Calculated properties

hexagonal LiAgC₂ (P-6m2) | MACE-MPA-0 (machine-learned potential) | Voigt–Reuss–Hill shear modulus: 24.58 GPa | Young's modulus E in the Hill approximation: 65.22 GPa | second-order elastic constant C11: 72.90 GPa | second-order elastic constant C12: 47.11 GPa | second-order elastic constant C13: 9.81 GPa | second-order elastic constant C33: 364.8 GPa
In4GaN5 (I-4) | PBEsol | Voigt–Reuss–Hill shear modulus: 60.17 GPa | Young's modulus E in the Hill approximation: 158.5 GPa | second-order elastic constant C11: 208.7 GPa | second-order elastic constant C12: 101.4 GPa | second-order elastic constant C13: 122.1 GPa | second-order elastic constant C33: 189.1 GPa
monoclinic Ba₄Au₂SbP (P2/m), on the lattice of Ba4Au2AsP | PET-OMat-S+D3(BJ) (machine-learned potential) | Voigt–Reuss–Hill shear modulus: 12.39 GPa | Young's modulus E in the Hill approximation: 32.63 GPa | Poisson's ratio from the Hill-averaged bulk and shear moduli: 0.317 | polycrystalline longitudinal elastic wave velocity vl: 2.731 km s⁻¹ | S-wave velocity of the polycrystalline material: 1.413 km s⁻¹ | Debye temperature derived from elastic moduli: 141.8 K
orthorhombic ZrTa₃Ga₂ (Fmm2) | PET-OMAD-S (machine-learned potential) | Voigt–Reuss–Hill shear modulus: 90.05 GPa | Young's modulus E in the Hill approximation: 226.8 GPa | Poisson's ratio from the Hill-averaged bulk and shear moduli: 0.259 | polycrystalline longitudinal elastic wave velocity vl: 4.724 km s⁻¹ | S-wave velocity of the polycrystalline material: 2.693 km s⁻¹ | Debye temperature derived from elastic moduli: 344.9 K
cubic Hf₄GaS₈ (F-43m) | PET-OMat-S (machine-learned potential) | Voigt–Reuss–Hill shear modulus: 21.54 GPa | Young's modulus E in the Hill approximation: 54.90 GPa | second-order elastic constant C11: 66.95 GPa | second-order elastic constant C12: 27.28 GPa | second-order elastic constant C44: 22.77 GPa | Poisson's ratio from the Hill-averaged bulk and shear moduli: 0.274
monoclinic Ca₂YRuO₆ (C2/m) | SevenNet-0 (machine-learned potential) (remark: not the ground state) | Voigt–Reuss–Hill shear modulus: 51.86 GPa | Young's modulus E in the Hill approximation: 138.3 GPa | Poisson's ratio from the Hill-averaged bulk and shear moduli: 0.333 | polycrystalline longitudinal elastic wave velocity vl: 6.745 km s⁻¹ | S-wave velocity of the polycrystalline material: 3.375 km s⁻¹ | Debye temperature derived from elastic moduli: 475.1 K
cubic TiO (F-43m) | MACE-MPA-0 (machine-learned potential) (remark: doubtful: the cell is unstable against strain in DFT) | Voigt–Reuss–Hill shear modulus: 49.28 GPa | Young's modulus E in the Hill approximation: 136.9 GPa | Poisson's ratio from the Hill-averaged bulk and shear moduli: 0.389 | polycrystalline longitudinal elastic wave velocity vl: 7.763 km s⁻¹ | S-wave velocity of the polycrystalline material: 3.309 km s⁻¹ | Debye temperature derived from elastic moduli: 489.4 K [observed: TiO (cubic, Fm-3m): Debye temperature 612 K]
cubic Co₈Fe₄GaSi₃ (Pm-3m) | SevenNet-0 (machine-learned potential) | Voigt–Reuss–Hill shear modulus: 43.13 GPa | Young's modulus E in the Hill approximation: 121.0 GPa | second-order elastic constant C11: 226.7 GPa | second-order elastic constant C12: 197.5 GPa | second-order elastic constant C44: 85.58 GPa | Poisson's ratio from the Hill-averaged bulk and shear moduli: 0.403
monoclinic C₇H₄I₂Se (P2₁/m) | r2SCAN+D3(BJ) | Voigt–Reuss–Hill shear modulus: 4.99 GPa | Young's modulus E in the Hill approximation: 13.09 GPa | Poisson's ratio from the Hill-averaged bulk and shear moduli: 0.312
Mg2Ge2S3Se (R-3m) | PET-OMat-S (machine-learned potential) | Voigt–Reuss–Hill shear modulus: 41.18 GPa | Young's modulus E in the Hill approximation: 102.0 GPa | second-order elastic constant C11: 113.2 GPa | second-order elastic constant C12: 36.77 GPa | second-order elastic constant C13: 43.25 GPa | second-order elastic constant C33: 113.3 GPa
ScSbSeTe2 (R3m) | PET-OMat-S+D3(BJ) (machine-learned potential) | Voigt–Reuss–Hill shear modulus: 24.27 GPa | Young's modulus E in the Hill approximation: 61.79 GPa | second-order elastic constant C11: 78.64 GPa | second-order elastic constant C12: 25.79 GPa | second-order elastic constant C13: 31.48 GPa | second-order elastic constant C33: 73.43 GPa
orthorhombic Hf₃PO (Cmcm), on the lattice of Hf3PN | SevenNet-l3i5 (machine-learned potential) | Voigt–Reuss–Hill shear modulus: 64.48 GPa | Young's modulus E in the Hill approximation: 172.0 GPa | Poisson's ratio from the Hill-averaged bulk and shear moduli: 0.334 | polycrystalline longitudinal elastic wave velocity vl: 4.542 km s⁻¹ | S-wave velocity of the polycrystalline material: 2.268 km s⁻¹ | Debye temperature derived from elastic moduli: 304.3 K
Ru6Ga5Sn (Cmmm) | PET-OMat-S (machine-learned potential) | Voigt–Reuss–Hill shear modulus: 76.49 GPa | Young's modulus E in the Hill approximation: 202.5 GPa | Poisson's ratio from the Hill-averaged bulk and shear moduli: 0.324 | polycrystalline longitudinal elastic wave velocity vl: 5.339 km s⁻¹ | S-wave velocity of the polycrystalline material: 2.726 km s⁻¹ | Debye temperature derived from elastic moduli: 373.4 K
tetragonal ZrCr₄Co (P4/mmm) | SevenNet-l3i5 (machine-learned potential) | Voigt–Reuss–Hill shear modulus: 46.42 GPa | Young's modulus E in the Hill approximation: 129.4 GPa | second-order elastic constant C11: 223.2 GPa | second-order elastic constant C12: 162.7 GPa | second-order elastic constant C13: 200.7 GPa | second-order elastic constant C33: 343.0 GPa
KLiTlAs (R3m) | PET-OMAD-S (machine-learned potential) | Voigt–Reuss–Hill shear modulus: 12.13 GPa | Young's modulus E in the Hill approximation: 30.50 GPa | second-order elastic constant C11: 45.31 GPa | second-order elastic constant C12: 15.80 GPa | second-order elastic constant C13: 9.83 GPa | second-order elastic constant C33: 31.54 GPa
C14H18Br2At2N2 (P-1) | PET-MAD-S 1.6 (machine-learned potential) | Voigt–Reuss–Hill shear modulus: 2.08 GPa | Young's modulus E in the Hill approximation: 5.36 GPa | Poisson's ratio from the Hill-averaged bulk and shear moduli: 0.287 | polycrystalline longitudinal elastic wave velocity vl: 1.666 km s⁻¹ | S-wave velocity of the polycrystalline material: 0.910 km s⁻¹ | Debye temperature derived from elastic moduli: 126.0 K
Hf3NiO (Cmcm), on the lattice of Hf3NiN | PET-OMAD-S (machine-learned potential) | Voigt–Reuss–Hill shear modulus: 69.76 GPa | Young's modulus E in the Hill approximation: 182.1 GPa | Poisson's ratio from the Hill-averaged bulk and shear moduli: 0.305 | polycrystalline longitudinal elastic wave velocity vl: 4.324 km s⁻¹ | S-wave velocity of the polycrystalline material: 2.290 km s⁻¹ | Debye temperature derived from elastic moduli: 307.4 K
tetragonal AgTlTe₂ (I-42d), on the lattice of AgInTe2 | PET-OMat-S (machine-learned potential) | Voigt–Reuss–Hill shear modulus: 11.15 GPa | Young's modulus E in the Hill approximation: 30.51 GPa | second-order elastic constant C11: 46.93 GPa | second-order elastic constant C12: 34.57 GPa | second-order elastic constant C13: 34.77 GPa | second-order elastic constant C33: 46.14 GPa
Ti2FeRuCo2Al2 (P-4m2) | r²SCAN | Voigt–Reuss–Hill shear modulus: 142.0 GPa | Young's modulus E in the Hill approximation: 348.0 GPa | second-order elastic constant C11: 398.6 GPa | second-order elastic constant C12: 118.3 GPa | second-order elastic constant C13: 115.6 GPa
monoclinic TaNb₃N₄ (P2₁/m) | SevenNet-l3i5 (machine-learned potential) | Voigt–Reuss–Hill shear modulus: 97.92 GPa | Young's modulus E in the Hill approximation: 263.1 GPa | Poisson's ratio from the Hill-averaged bulk and shear moduli: 0.343 | polycrystalline longitudinal elastic wave velocity vl: 6.527 km s⁻¹ | S-wave velocity of the polycrystalline material: 3.189 km s⁻¹ | Debye temperature derived from elastic moduli: 477.8 K
Sc5CN4 (I4/m) | PET-OMAD-S (machine-learned potential) | Voigt–Reuss–Hill shear modulus: 134.9 GPa | Young's modulus E in the Hill approximation: 327.8 GPa | second-order elastic constant C11: 377.4 GPa | second-order elastic constant C12: 98.98 GPa | second-order elastic constant C13: 97.63 GPa | second-order elastic constant C33: 381.8 GPa
rhombohedral Zr₂CoNiSi₂ (R-3m) | PET-OMat-S (machine-learned potential) | Voigt–Reuss–Hill shear modulus: 37.02 GPa | Young's modulus E in the Hill approximation: 101.3 GPa | second-order elastic constant C11: 175.7 GPa | second-order elastic constant C12: 110.4 GPa | second-order elastic constant C13: 104.6 GPa | second-order elastic constant C33: 170.5 GPa
orthorhombic YSeCl (Pmmn) | SevenNet-0+D3(BJ) (machine-learned potential) | Voigt–Reuss–Hill shear modulus: 10.30 GPa | Young's modulus E in the Hill approximation: 27.56 GPa | Poisson's ratio from the Hill-averaged bulk and shear moduli: 0.337
tetragonal In₄Ga₃AlSb₈ (P-4m2) | PET-OMat-S (machine-learned potential) | Voigt–Reuss–Hill shear modulus: 21.38 GPa | Young's modulus E in the Hill approximation: 54.42 GPa | second-order elastic constant C11: 72.72 GPa | second-order elastic constant C12: 17.12 GPa | second-order elastic constant C13: 30.52 GPa | second-order elastic constant C33: 57.43 GPa